{"compound": "orthorhombic Fe3Co", "space_group": "No. 65", "method": "GGA-PBE", "average DOS within approximately ±0.2 eV of the Fermi level [states/eV per atom]": 0.717, "mean carrier speed at the Fermi energy [10⁵ m/s]": 3.596, "spin polarisation near the Fermi level [%]": -10.91, "largest atomic spin magnetic moment [μB]": 2.549}